r²SCAN+rVV10 run on a single Ga adatom on Si(111), with one H on each top Si atom (remark: may depend on the cell and k-mesh) finished: shortest distance to an H atom at the transition state of the lowest-barrier hop = 2.28 Å, adatom height at the transition state of the easiest hop, relative to the clean surface's outermost atom = 0.56 Å, net atomic charge from Bader analysis at the saddle of the easiest hop = 0.38 e, absolute Hirshfeld spin moment of the adatom at the saddle point of the easiest hop = 0.26 μB
r²SCAN+rVV10 run on single Na adatom on diamond(111) passivated by one H per top-layer C atom finished: adatom–H bond length (shortest) at the most stable site = 3.36 Å, height h at the preferred adsorption site, above the top atom of the clean surface = 3.03 Å, atoms-in-molecules (AIM) charge at the lowest-energy site = 0.10 e, magnitude of the adatom's Hirshfeld magnetic moment (spin only) at the lowest-energy site = 0.83 μB
r²SCAN+rVV10 run on one Ge adatom on 4H-polytype SiC(0001) with every top Si capped by one H (remark: the adatom is metastable, as it's lower once it enters or rearranges the surface; it has partly or wholly broken a bond of the surface) finished: adatom–H bond length (shortest) at the most stable site = 1.58 Å, height h at the preferred adsorption site, above the top atom of the clean surface = 1.05 Å, atoms-in-molecules (AIM) charge at the lowest-energy site = 0.47 e, magnitude of the adatom's Hirshfeld magnetic moment (spin only) at the lowest-energy site = 0.00 μB
r²SCAN+rVV10 run on a single Ag adatom on hydroxylated α-Al2O3(0001), with 15.3 bridging OH per nm² finished: shortest distance to an H atom at the transition state of the lowest-barrier hop = 2.48 Å, adatom height at the transition state of the easiest hop, relative to the clean surface's outermost atom = 1.39 Å, net atomic charge from Bader analysis at the saddle of the easiest hop = 0.00 e, absolute Hirshfeld spin moment of the adatom at the saddle point of the easiest hop = 0.81 μB